Crystal	Space group	Case	Functional	Remark	Formation enthalpy [eV]
MnF2	Pbcn	neutral H interstitial, 24-atom cell, F-rich	DFT (r2SCAN)	-	2.08
monoclinic GaYO3	C2/c	neutral Ga on the Y site (site 1 of 2), 40-atom cell, from the pure elements	DFT (LDA)	doubtful: it includes the strain energy of another functional's geometry	5.30
hexagonal Ga3PdSc2	P63/mmc	neutral Ga monovacancy, 36-atom cell, from the pure elements	DFT (PBEsol)	-	1.74
triclinic Ga5InP3Sb3	P1	neutral In on the Sb site (site 3 of 3), 24-atom cell, from the pure elements	mBEEF	doubtful: it includes the strain energy of another functional's geometry	1.00
trigonal In4N3As	P3m1	neutral N monovacancy (site 2 of 3), 32-atom cell, from the pure elements	optB88-vdW	doubtful: it includes the strain energy of another functional's geometry	1.55
rhombohedral W4Nb3	R-3m	neutral Nb on the W site (next to 4 Nb and 4 W), 28-atom cell, W-rich	PET-OMAD-S (machine-learned potential)	-	0.19
monoclinic AgS2	P2/c	neutral S monovacancy (site 2 of 2), 24-atom cell, S-rich	DFT (LDA)	doubtful: it includes the strain energy of another functional's geometry	1.81
orthorhombic ordered Cd0.25Zn0.75S0.75Se0.25	Pmm2	neutral S monovacancy (site 2 of 3), 32-atom cell, from the pure elements	hybrid DFT (HSE06)	doubtful: it includes the strain energy of another functional's geometry	2.95
Mg3Zn3S4Te2	P3m1	neutral Mg vacancy (site 3 of 3), 36-atom cell, from the pure elements	DFT (PBEsol)	-	2.19
tetragonal NiPt4Sr2Si3	P-4m2	neutral Si monovacancy (5-fold site), 30-atom cell, from the pure elements	hybrid DFT (HSE06)	doubtful: it includes the strain energy of another functional's geometry	1.64
trigonal Al2Ga3Y	P-3m1	neutral Ga monovacancy (10-fold site), 36-atom cell, from the pure elements	r2SCAN+D3(BJ)-ATM	doubtful: it includes the strain energy of another functional's geometry	1.65
orthorhombic B5N4P	Imm2	neutral Li at an interstitial site, 70-atom cell, from the pure elements	vdW-DF2	doubtful: it includes the strain energy of another functional's geometry	5.62